* Mo(NH<sub>3</sub>)(CO)<sub>3</sub> adsorbate on the mixed molybdenum/nitrogen termination of beta-Mo<sub>2</sub>N(001): RPBE//rev-vdW-DF2 (remark: the same calculation in rev-vdW-DF2 missed its lab check) formation energy relative to Mo(s), CH<sub>4</sub>(g), H<sub>2</sub>O(g), NH<sub>3</sub>(g) and H<sub>2</sub>(g) 4.87 eV
* CH<sub>3</sub>C(C)CH<sub>2</sub> on the Al-terminated (110) surface of Al<sub>3</sub>Ti: RPBE//rev-vdW-DF2 (remark: the same calculation in rev-vdW-DF2 missed its lab check) formation energy referenced to gas-phase CH<sub>4</sub> and H<sub>2</sub> 5.14 eV
* interstitial N<sub>2</sub> molecule in a-InGaZnO of composition In:Ga:Zn = 5:1:3, at a site beside a void where it rests at charge 0 as an N2 molecule, with N bonded to In at 2.63 Å, and N bonded to Zn at 2.14 Å, Fermi level at the conduction band minimum, against N2 gas: HSE06 (relaxed in HSE06) (remark: a learned potential made the glass; not checked against measurements; without dispersion; one site in one model) E<sub>form</sub>, charge state 0 2.16 eV
* Si-terminated C49-TiSi<sub>2</sub>(021) slab (cell edges a < c < b) with adsorbed Ti(CH<sub>2</sub>): r2SCAN+rVV10//rev-vdW-DF2 (remark: the same calculation in rev-vdW-DF2 missed its lab check) reaction energy of formation from solid titanium, gaseous CH<sub>4</sub> and gaseous H<sub>2</sub> 0.03 eV
* CH<sub>3</sub>C(CH<sub>3</sub>)CHC(CH<sub>3</sub>)CH<sub>3</sub> adsorbed on the Ru(10-11) surface: rev-vdW-DF2 (remark: this method missed its lab check) formation energy referenced to gas-phase CH<sub>4</sub> and H<sub>2</sub> 3.72 eV
* NH<sub>2</sub> adsorbed on NH-precovered Ir(111) with 5.8 NH per nm², 1.03 nm² cell: rev-vdW-DF2 (remark: this method missed its lab check on clean surfaces) formation energy referenced to gas-phase NH<sub>3</sub> and H<sub>2</sub> 0.17 eV, adsorption energy penalty vs. the clean surface (positive = weaker binding) 0.67 eV
* Mo(PF)F adsorbed on the Mo(110) surface: rev-vdW-DF2 (remark: this method missed its lab check) formation energy relative to Mo(s), HF(g), PH<sub>3</sub>(g) and H<sub>2</sub>(g) -3.16 eV
* CH<sub>2</sub>CH(CH)O adsorbed on the Pt(111) surface: RPBE//rev-vdW-DF2 (remark: the same calculation in rev-vdW-DF2 missed its lab check; some starts fell apart, so it may be short-lived) formation energy w.r.t. CH<sub>4</sub>(g) + H<sub>2</sub>O(g) + H<sub>2</sub>(g) 5.58 eV
* Ta(NH<sub>3</sub>)I<sub>3</sub> adsorbed on (10-11)-oriented ε-TaN terminated by nitrogen atoms: r2SCAN+rVV10//rev-vdW-DF2 (remark: the same calculation in rev-vdW-DF2 missed its lab check; some starts fell apart, so it may be short-lived) formation energy relative to Ta(s), HI(g), NH<sub>3</sub>(g) and H<sub>2</sub>(g) -7.93 eV
* Rh(CH2CHCHCH2)Cp adsorbed on Rh(211): RPBE//rev-vdW-DF2 (remark: the same calculation in rev-vdW-DF2 missed its lab check) formation energy (against Rh(CH2CHCHCH2)Cp(g)) -1.25 eV, reaction energy of formation from solid rhodium, gaseous CH<sub>4</sub> and gaseous H<sub>2</sub> 10.52 eV
* N_O defect in amorphous InGaZnO<sub>4</sub>, at an O site originally bonded to Zn at 1.96 Å, In at 2.03 Å, In at 2.08 Å, Fermi level at the conduction band minimum, against ½N2 and ½O2: HSE06 (remark: a learned potential made the glass; not checked against measurements, and a related check on crystals missed; one site in one model) E<sub>form</sub>, charge state +1 5.80 eV, E<sub>form</sub>, charge state -1 4.22 eV
* N_O in amorphous Ga-Zn oxide (Ga:Zn = 2:1), at an O site originally bonded to Ga at 1.83 Å, Ga at 1.94 Å, Zn at 2.09 Å, Fermi level at the conduction band minimum, against ½N2 and ½O2: DD-PBE0 (remark: a learned potential made the glass; not checked against measurements, and a related check on crystals missed; one site in one model; includes a lasting rearrangement of the glass) E<sub>form</sub>, charge state +1 7.29 eV
* N_O in amorphous In-Zn oxide (In:Zn = 1:3), at an O site originally bonded to Zn at 1.95 Å, Zn at 1.98 Å, Zn at 2.01 Å, In at 2.22 Å, Fermi level at the conduction band minimum, against ½N2 and ½O2: DD-PBE0 (remark: a learned potential made the glass; not checked against measurements, and a related check on crystals missed; a single hole may be bound too weakly; one site in one model) E<sub>form</sub>, charge state 0 4.79 eV
* F on O's site in amorphous In-Ga oxide (In:Ga = 3:1), at an O site originally bonded to Ga at 1.93 Å, Ga at 1.93 Å, In at 2.13 Å, Fermi level at the conduction band minimum, against ½F2 and ½O2: HISS (remark: a learned potential made the glass; not checked against measurements; one site in one model) E<sub>form</sub>, charge state +1 -1.05 eV, E<sub>form</sub>, charge state -1 2.32 eV
* CH<sub>2</sub>NC on a NiSi(010) surface terminated by both Ni and Si atoms (indexed with b < a < c): RPBE//rev-vdW-DF2 (remark: the same calculation in rev-vdW-DF2 missed its lab check) formation energy w.r.t. CH<sub>4</sub>(g) + NH<sub>3</sub>(g) + H<sub>2</sub>(g) 3.69 eV
* interstitial Cl in amorphous In-Zn oxide (In:Zn = 1:5), at a site where it rests at charge -1 as a chloride ion, with Cl bonded to Zn at 2.44 Å, Zn at 2.59 Å, In at 2.72 Å, Zn at 2.78 Å, Fermi level at the conduction band minimum, against ½Cl2: DD-PBE0 (remark: a learned potential made the glass; not checked against measurements; one site in one model) E<sub>form</sub>, charge state -1 -0.45 eV